Computed values

[r2SCAN+rVV10] Tl3PbBr5 (space group P212121): effective hole mass parallel to b = 1.5 mₑ, hole eff. mass (a direction) = 2.4 mₑ, hole effective mass along the c axis = 2.8 mₑ
[r²SCAN] cesium beryllium hydride Cs2BeH4 (space group Pnma): hole eff. mass (a direction) = 3.3 mₑ, hole effective mass along the c axis = 3.5 mₑ, effective hole mass parallel to b = 3.6 mₑ
[r2SCAN+rVV10] potassium sodium sulfide KNaS2 (space group P-62m): hole effective mass in the ab plane = 2.7 mₑ, hole effective mass along the c axis = 1.1 mₑ
[r2SCAN+rVV10] Cs4AtCl3 (space group Cmmm): hole effective mass along the c axis = 0.96 mₑ, hole eff. mass (a direction) = 17 mₑ
[r²SCAN] manganese sulfide Mn3S4 (space group P-1): m* of holes at 18° from the normal to (001) = 0.61 mₑ, hole eff. mass (11° from [1−10]) = 1.4 mₑ, hole mass 26° off the a-axis = 3.5 mₑ
[r2SCAN+U+rVV10] sodium calcium manganese bromide NaCaMnBr5 (space group C2/c): hole effective mass along [101] = 1.6 mₑ, hole eff. mass (8° from [10−1]) = 16 mₑ, effective hole mass parallel to b = 17 mₑ
[r2SCAN+rVV10] (H3O)C2O2Cl3·5H2O (space group P-1): hole effective mass along [110] = 15 mₑ, hole eff. mass (2° from [1−10]) = 26 mₑ
[r2SCAN+rVV10] C17H10N4O5 (space group C2/c): hole eff. mass (14° from [101]) = 7.4 mₑ, effective hole mass parallel to b = 19 mₑ, hole eff. mass (10° from [10−1]) = 21 mₑ
[r²SCAN] CsLiSnO3 (space group P21/m): mh at 3° to [001] = 2.3 mₑ, effective hole mass parallel to b = 3.3 mₑ, effective mass of holes at 3° to the bc-plane normal = 27 mₑ
[r²SCAN] AgSbF6 (space group P4_2/mcm): hole effective mass in the ab plane = 6.8 mₑ, hole effective mass along the c axis = 5.2 mₑ
[r2SCAN+rVV10] silver indium iodide AgInI2 (space group C2/m): effective mass of holes at 11° to the bc-plane normal = 0.40 mₑ, effective hole mass parallel to b = 0.45 mₑ, mh at 11° to [001] = 0.83 mₑ
[r²SCAN] ScBi2O4F (space group P4/mmm): hole effective mass in the ab plane = 3.2 mₑ, hole effective mass along the c axis = 0.41 mₑ
[r2SCAN+rVV10] C10H6O2S2 (space group P2_1/c): effective hole mass parallel to b = 1.6 mₑ, m* of holes at 7° from the normal to (001) = 7.3 mₑ, hole mass 7° off the a-axis = 21 mₑ
[r²SCAN] Bi2SiO5 (space group C2/c): m* of holes at 2° from the normal to (001) = 4.0 mₑ, effective hole mass parallel to b = 5.3 mₑ, hole mass 2° off the a-axis = 9.8 mₑ
[r²SCAN] KRhS2O8 (space group C2/m): effective hole mass parallel to b = 1.4 mₑ, mh at 3° to [001] = 19 mₑ
[r²SCAN] thallium tin fluoride Tl2SnF4 (space group P2_1/m): effective hole mass parallel to b = 0.54 mₑ, hole eff. mass (a direction) = 2.4 mₑ, out-of-plane hole effective mass (⊥ ab) = 6.4 mₑ
[r2SCAN+rVV10] potassium terbium dysprosium telluride K2TbDyTe4 (space group P2/m): hole eff. mass (a direction) = 0.37 mₑ, effective hole mass parallel to b = 0.37 mₑ, out-of-plane hole effective mass (⊥ ab) = 2.2 mₑ
[r²SCAN] sodium niobium sulfide NaNbS2 (space group P6_3/mmc): hole effective mass in the ab plane = 0.76 mₑ, hole effective mass along the c axis = 0.52 mₑ
[r²SCAN] Ho2Si4CN6 (space group P21/c): hole mass 4° off the a-axis = 1.5 mₑ, effective hole mass parallel to b = 2.0 mₑ, m* of holes at 4° from the normal to (001) = 11 mₑ
[r²SCAN] MgTeF6 (space group R-3): hole effective mass in the ab plane = 18 mₑ, hole effective mass along the c axis = 2.9 mₑ
[r2SCAN+U] NiMoO9P2 (space group Pnma): effective hole mass parallel to b = 2.0 mₑ, hole eff. mass (a direction) = 9.1 mₑ
[r2SCAN+rVV10] barium cadmium antimonide Ba11Cd6Sb12 (space group C2/m): effective hole mass parallel to b = 0.14 mₑ, m* of holes at 19° from the normal to (001) = 0.66 mₑ, hole mass 19° off the a-axis = 1.4 mₑ
[r²SCAN] K2YbMoO8P (space group Ibca): effective hole mass parallel to b = 9.2 mₑ, hole eff. mass (a direction) = 16 mₑ
[r²SCAN] AlNaAsH (space group P6_3mc): hole effective mass in the ab plane = 0.55 mₑ, hole effective mass along the c axis = 3.9 mₑ